First-principles data

ilmenite-type ZnTiO<sub>3</sub> | r2SCAN+rVV10 | enthalpy of formation: -2.71 eV/atom; vs measured: formation enthalpy -309.1 kcal/mol (298 K)
AgBO<sub>2</sub> (space group No. 15) | LDA (remark: doubtful: it includes the strain energy of another functional's geometry) | enthalpy of formation: -1.68 eV/atom
Sc3Al2N5 (space group Immm) | r²SCAN | enthalpy of formation: -1.84 eV/atom
Zn<sub>6</sub>S<sub>5</sub>O (space group No. 6) | r²SCAN | enthalpy of formation: -1.04 eV/atom
CaOF (space group C2/m) | optB88-vdW | enthalpy of formation: -3.38 eV/atom
Ag<sub>3</sub>CuAu<sub>2</sub>Sn<sub>2</sub> (space group No. 38) | HSE (remark: doubtful: it includes the strain energy of another functional's geometry) | enthalpy of formation: -0.03 eV/atom
CaCdSn (space group No. 186) | HSE | enthalpy of formation: -0.55 eV/atom
Ta<sub>3</sub>NbW<sub>2</sub>C<sub>3</sub> (space group No. 156) | r2SCAN+rVV10 | enthalpy of formation: -0.46 eV/atom
Ge4SSeTe2 (space group R3m) | GGA-PBEsol | enthalpy of formation: -0.16 eV/atom
LaYIrPd (space group No. 216) | r²SCAN | enthalpy of formation: -0.81 eV/atom
Rh<sub>3</sub>CoGa<sub>2</sub> (space group No. 10) | HSE | enthalpy of formation: -0.81 eV/atom
ZrPtSSe<sub>3</sub> (space group No. 156) | r2SCAN+D3(BJ) | enthalpy of formation: -1.08 eV/atom
TiPtPd<sub>2</sub> (space group No. 123) | GGA-PBEsol | enthalpy of formation: -0.77 eV/atom
Mo<sub>2</sub>NbSi<sub>2</sub> (space group No. 127) | LDA | enthalpy of formation: -0.41 eV/atom
ordered Rb<sub>0.5</sub>K<sub>0.5</sub>H (space group No. 160) | RPA@r2SCAN | enthalpy of formation: -0.26 eV/atom
BeHgGeTe<sub>4</sub> (space group No. 82) | PBEsol+D3(BJ) (remark: doubtful: it includes the strain energy of another functional's geometry) | enthalpy of formation: -0.04 eV/atom